Simulation summary

bare Co(0001) surface, MoCl5 adsorbed on a full inhibitor layer of ethanol (bound by EtOH → C2H5O* + ½ H2; 5.4 per nm²), less one molecule per cell,, surface cell area 1.47 nm²; r2SCAN+rVV10 (remark: the reference layer relaxed to a lower form); shortest Cl–Co distance between the molecule and the surface (Cl in the molecule, Co in the surface): 2.34 Å; shortest Mo–Co distance between the molecule and the surface (Mo in the molecule, Co in the surface): 2.42 Å; z-position of the precursor Mo relative to the top heavy atom of the undisturbed layer: -1.6 Å; Bader charge of the adsorbate: -1.69 e